Cd5ZnS4Se2 in Cm was studied in PBEsol, where its GH equals 18.09 GPa, its Hill Young's modulus EH equals 49.29 GPa, its νH equals 0.362, its aggregate compressional wave velocity VP equals 4.052 km/s, its vt (polycrystal) equals 1.883 km/s and its Debye temperature (elastic) equals 216.6 K. Within RPA@r2SCAN, ordered SnS1.5Te0.5 in P3m1 (remark: doubtful: it includes the strain energy of another functional's geometry) is found to have a formation energy of -0.4 eV per atom. Within optB88-vdW, CsSrInCl6 in P312 is found to have a bulk elastic modulus of 13 GPa. Ag3SO4F in P-43m (16 GPa) was studied in mBJ, where its computed bandgap energy equals 2.8 eV. Cu2InScO4 in C2/m (in the unit cell of Cu2InAlO4) was studied in LDA, where its computed bandgap energy equals 1.5 eV. Ni2GaSi in P4/mmm was studied in WC, where its density of states within about 0.2 eV of the Fermi energy equals 0.240 states/eV per atom and its average band velocity magnitude at EF equals 7.817 10⁵ m/s. Rb2PdCl3Br in Amm2 was studied in DD-RSH-CAM, where its computed bandgap energy equals 5.8 eV. ordered Ge0.5Si0.5O2 in Cmmm (-3% isotropic strain within the (001) plane) was studied in HSE06, where its computed bandgap energy equals 5.8 eV.